Task: estimate the r²SCAN+rVV10 result for ZnInAsTe in R3m.
Answer: heat of formation -0.4 eV per atom